hybrid DFT (HSE06) gives La2CeSn3Bi6 in C2/m a theoretical band gap of 0.0 eV.
OFR2 gives a sheet of AlB7N4P4 in Cm (1 layer) a theoretical band gap of 0.0 eV.
hybrid DFT (HSE06) predicts that a GaAgMg<sub>2</sub>Ba(100) slab in No. 107 (4.7 Å thick film) has a theoretical band gap of 0.0 eV.
DFT-LDA predicts that the (100) surface of Pt4CuAl3 in Fmmm (9.9 Å film) has a theoretical band gap of 0.0 eV.